First-principles data

1. HgZn2Te3 (Cc, monoclinic), (110) facet, Te termination above Zn and Te and, on the other side, Hg termination above Te and Hg: r²SCAN+rVV10 mean surface energy γ 0.53 J/m^2, half the trace of the mean surface stress tensor (tensile positive) 0.1 N/m